compound	symmetry	case	theory	closest Zr···Zr contact [Å]	d_min(Zr–Al) [Å]	closest Al···Al contact [Å]
Al3Zr	I4/mmm	randomly placed Al atoms on Zr sites, D023 structure, 2.9 per 100 lattice sites, or 12% of the Zr sites	PBEsol	3.92	2.79	2.72